Calculated properties

Task: estimate the hybrid DFT (HSE06) result for PtRhNiAl3 in Cmmm.
Answer: density of states within about 0.4 eV of the Fermi level 0.283 states/eV per atom

Task: estimate the r²SCAN+D3(BJ) result for C14H4Te12 in P-1 (at 3 GPa).
Answer: density of states within about 0.4 eV of the Fermi level 0.095 states/eV per atom

Task: estimate the r²SCAN+rVV10 result for V11Ni in Immm (remark: doubtful: the average over energy may be far from the value at the Fermi level itself, and can even change the other way).
Answer: density of states within about 0.4 eV of the Fermi level 1.179 states/eV per atom

Q: What does DFT (r2SCAN) give for TiNb11 in Immm (at 2 GPa)?
A: The density of states within about 0.4 eV of the Fermi level is 1.380 states/eV per atom.

Q: What does DFT (r2SCAN) give for Ti5Mo3 in P4/mmm?
A: The density of states within about 0.4 eV of the Fermi level is 1.410 states/eV per atom.

Task: estimate the DFT-PBEsol result for MoReS2Te2 in Imm2 (-1.6% biaxial strain in the (001) plane).
Answer: density of states within about 0.4 eV of the Fermi level 0.385 states/eV per atom, energy relative to the unstrained cell 3.712 meV/atom and mean in-plane stress, positive in tension -1.744 GPa

Task: estimate the DFT-PBEsol result for ScCu7O12 in Im-3.
Answer: density of states within about 0.4 eV of the Fermi level 0.435 states/eV per atom

Task: estimate the r²SCAN+rVV10 result for Zr3IrCoNiAl3 in P-6.
Answer: density of states within about 0.4 eV of the Fermi level 0.505 states/eV per atom

Q: What does DFT (r2SCAN) give for Cd6SSe3Te2 in P3m1?
A: The density of states within about 0.4 eV of the Fermi level is 0.178 states/eV per atom.

Task: estimate the DFT (r2SCAN) result for PdBr2 (palladium(II) bromide) in Pa-3.
Answer: density of states within about 0.4 eV of the Fermi level 0.647 states/eV per atom, elastic constant C11 55.50 GPa, elastic constant C12 72.91 GPa and elastic constant C44 11.35 GPa

Task: estimate the DFT (r2SCAN) result for WFeCo6 in I4/mmm (on the lattice of WFeIr6).
Answer: density of states within about 0.4 eV of the Fermi level 1.163 states/eV per atom, spin polarisation near the Fermi level -13.52 % and largest spin moment on one atom 3.354 μB

Q: What does DFT-PBEsol give for Nb2Co4AlGa in P4/mmm (P4/mmm order with 67% unlike pairs)?
A: The density of states within about 0.4 eV of the Fermi level is 0.908 states/eV per atom, the spin polarisation near the Fermi level is 4.08 %, the largest spin moment on one atom is 0.699 μB and the energy relative to the P4/mmm order with 100% unlike pairs is 137.0 meV/atom.

Q: What does BEEF-vdW give for TiMo2VTe8 in Pmm2?
A: The density of states within about 0.4 eV of the Fermi level is 0.642 states/eV per atom, the spin polarisation near the Fermi level is -8.05 % and the largest spin moment on one atom is 0.748 μB.

Task: estimate the WC result for Ba6Zn2HgIn3 in Immm (+6.75% shear strain between [010] and [100]).
Answer: density of states within about 0.4 eV of the Fermi level 0.767 states/eV per atom

Task: estimate the r²SCAN+rVV10 result for La4Ni6Au2SiGe7 in I-42m (-1% biaxial strain in the (001) plane).
Answer: density of states within about 0.4 eV of the Fermi level 0.518 states/eV per atom, energy relative to the unstrained cell 1.862 meV/atom and mean in-plane stress, positive in tension -1.596 GPa

Q: What does GAM give for Y4CoIrPd in P2/m?
A: The density of states within about 0.4 eV of the Fermi level is 0.712 states/eV per atom.

Q: What does MS-B86bl give for URuB4 in Cmmm (+2% uniaxial strain along [001])?
A: The density of states within about 0.4 eV of the Fermi level is 0.926 states/eV per atom, the energy relative to the unstrained cell is 4.525 meV/atom and the uniaxial stress, positive in tension is 7.211 GPa.

Q: What does r²SCAN+SOC give for Zr2Ti2Ru3N7 in R3m?
A: The density of states within about 0.4 eV of the Fermi level is 0.282 states/eV per atom.

Q: What does rev-vdW-DF2 give for MnN2Se2 in C2/m (spins up-up-down)?
A: The density of states within about 0.4 eV of the Fermi level is 0.332 states/eV per atom, the spin polarisation near the Fermi level is -17.27 % and the largest spin moment on one atom is 2.734 μB.

Q: What does WC give for Mg2Ni10As3P in C2 (+3% biaxial strain in the (010) plane, other dimensions held)?
A: The density of states within about 0.4 eV of the Fermi level is 0.687 states/eV per atom.

Task: estimate the hybrid DFT (HSE06) result for Hf8Pd4As3P in Cm.
Answer: density of states within about 0.4 eV of the Fermi level 0.402 states/eV per atom

Q: What does HISS give for CrPt2Cd in P4/mmm?
A: The density of states within about 0.4 eV of the Fermi level is 0.488 states/eV per atom and the largest spin moment on one atom is 3.547 μB.

Task: estimate the r²SCAN+SOC result for La6GeTe3S2 in C2/m (-1.2% uniaxial strain along [010]).
Answer: density of states within about 0.4 eV of the Fermi level 0.455 states/eV per atom

Q: What does DFT (r2SCAN) give for Ag2AuCu5 in Amm2?
A: The density of states within about 0.4 eV of the Fermi level is 0.258 states/eV per atom and the energy relative to the Cmmm order is -9.783 meV/atom.